Computed values

| Crystal | Symmetry | Theory | Absorptive part ε_2 of the interband dielectric function averaged from 800 to 2500 nm |
|---|---|---|---|
| Ba2SrAg3Bi4 | P-4m2 | r2SCAN+rVV10 | 8.9 |
| PuSb | P4/mmm | r2SCAN+rVV10 | 25 |
| IrZn6 | Cmmm | DFT-r2SCAN | 29 |
| MnFe6Ge | P-6m2 | DFT-r2SCAN | 42 |
| BaRhCu2 | R3m | DFT-r2SCAN | 17 |
| Ag2Au3Ga2 | C2/m | DFT-r2SCAN | 56 |
| BaSr2Ga2Al3 | P63/mmc | DFT-r2SCAN | 30 |
| Cr3Ni5 | Cmmm | DFT-r2SCAN | 48 |
| BaRhZn | P-6m2 | DFT-r2SCAN | 15 |
| Ag4TeSe5 | I4/m | DFT-r2SCAN | 26 |
| LaZn2Sb2 | P-3m1 | r2SCAN+rVV10 | 15 |
| Sc10C3Bi4 | I4/mmm | DFT-r2SCAN | 21 |
| Ba2PdBi2 | C2/m | r2SCAN+rVV10 | 14 |
| Ca2IrAg | P4/mmm | DFT-r2SCAN | 38 |
| NiPd | R-3m | DFT-r2SCAN | 44 |
| Zr2Ni2Pd | P4/mbm | DFT-r2SCAN | 43 |
| La2Pt4AsP3 | P-4m2 | DFT-r2SCAN | 29 |
| V5GaAl2 | I4/mmm | DFT-r2SCAN | 42 |
| Mg2Zn15Al2 | R-3m | DFT-r2SCAN | 88 |
| VPd3Pt2 | Cmmm | DFT-r2SCAN | 63 |
| Sc3Pd4Sn4 | Immm | DFT-r2SCAN | 27 |
| Zr3Ni2PdAl3 | P-62m | DFT-r2SCAN | 30 |
| Ti2CoRh | P4/mmm | DFT-r2SCAN | 29 |
| YbFe4Al8 | I4/mmm | DFT-r2SCAN | 35 |
| PdCuAu | Cmcm | DFT-r2SCAN | 21 |
| La8Ir3Te4S | R-3m | r2SCAN+rVV10 | 8.9 |
| Sr2AgIn4Al3 | P-4m2 | DFT-r2SCAN | 27 |
| SrZrPt2 | P4/mmm | DFT-r2SCAN | 29 |
| La6SnP2Te3 | C2/m | r2SCAN+rVV10 | 6.2 |
| SrAlSi | P-6m2 | DFT-r2SCAN | 8.1 |
| Y4NiS3 | P2/c | DFT-r2SCAN | 24 |
| CaLa2Ir | R-3m | DFT-r2SCAN | 33 |